| Formula | System | Method | Remark | Result |
|---|---|---|---|---|
| hydrogen interstitial near the interface of nitrided SiO$_{2}$ on polar 4H-SiC surfaces | 1.0 Å into the amorphous SiO2 from interface 2, the C face, (000-1), of 4H-SiC against nitrided SiO2, bonded to 1 O at charge +1, bonded to 1 O at charge -1 | TASK | one site in one model; the H stays a proton, with its electrons on the stack's own atoms; the same calculation in HSE06 missed its lab check | transition level above valence band of 4H-SiC (+1/0) 0.23 eV; transition level above valence band of 4H-SiC (0/-1) 0.93 eV |
| EtOH adsorbed on bare Cu2O(111) | molecularly adsorbed at 0.81 per nm² | rev-vdW-DF2//r2SCAN+rVV10 | - | adsorption energy (negative if bound) -1.15 eV |
| two-atom system of uncharged Si and Te in free space | zero of energy at infinitely separated atoms, lowest electronic state obtained | scalar-relativistic CCSD(T) | not checked against measurements | interaction energy (1.3 Å apart) 37.08 eV; interaction energy (1.4 Å apart) 23.91 eV; interaction energy (1.5 Å apart) 14.45 eV; interaction energy (1.6 Å apart) 7.716 eV; interaction energy (1.8 Å apart) -0.128 eV; interaction energy (2 Å apart) -3.460 eV |
| atomic Ru adsorbed on Ru(0001) precovered with 5.9 CO per nm² | 1.02 nm² cell | rev-vdW-DF2 | this method missed its lab check on clean surfaces | formation energy (against Ru(s)) 1.61 eV; change in adsorption energy from the clean surface (positive if weaker) 0.27 eV |